Calculated properties

Calculations on a free-standing (-111) slab of monoclinic (P21/c) HfO2 with 3 cation layers (with 4 H2O taken up on each face per 44 Å² cell) with r2SCAN+rVV10 (remark: not checked against measurements; some molecules are loosely bound and turn easily; sensitive to the arrangement of H) yield a mean Bader charge of the cations in cation layer 1 from the higher-vacuum-level face of 2.66 e, a mean Bader charge of the cations in cation layer 2 from the higher-vacuum-level face of 2.66 e and a mean Bader charge of the cations in cation layer 3 from the higher-vacuum-level face of 2.66 e. With r2SCAN+rVV10, we obtain for a free-standing (110) film of 10 cation layers cut from monoclinic (P21/c) ZrO2 (bare) (remark: not checked against measurements) a mean cation q_Bader (cation layer 1 from the surface, two-face average) of 2.59 e, a mean cation q_Bader (cation layer 2 from the surface, two-face average) of 2.65 e, a mean cation q_Bader (cation layer 3 from the surface, two-face average) of 2.67 e, a mean cation q_Bader (cation layer 4 from the surface, two-face average) of 2.67 e and a mean cation q_Bader (cation layer 5 from the surface, two-face average) of 2.67 e. With r2SCAN+rVV10, we obtain for a free-standing (100) film of 6 cation layers cut from monoclinic (P21/c) Hf0.5Zr0.5O2 (Hf and Zr in alternate planes, with 4 H2O taken up on each face per 27 Å² cell) (remark: not checked against measurements; some molecules are loosely bound and turn easily; sensitive to the arrangement of H) a mean Bader charge of the cations in cation layer 1 from the higher-vacuum-level face of 2.68 e, a mean Bader charge of the cations in cation layer 2 from the higher-vacuum-level face of 2.67 e, a mean Bader charge of the cations in cation layer 3 from the higher-vacuum-level face of 2.66 e, a mean Bader charge of the cations in cation layer 4 from the higher-vacuum-level face of 2.66 e, a mean Bader charge of the cations in cation layer 5 from the higher-vacuum-level face of 2.67 e and a mean Bader charge of the cations in cation layer 6 from the higher-vacuum-level face of 2.67 e.